Computed values

trigonal Cr3 I7 Se1 in P3m1, #156 by r2SCAN+U+rVV10 → formation energy -0.56 eV/atom
orthorhombic Co2 Si1 Zr1 in Cmcm, #63 by r2SCAN meta-GGA → formation energy -0.56 eV/atom
orthorhombic Cd2 O8 Os1 U1 in Cmmm, #65 by r2SCAN meta-GGA → formation energy -1.88 eV/atom
monoclinic Mn2 Na3 Te4 in C2/c, #15 by r2SCAN+rVV10 → formation energy -0.81 eV/atom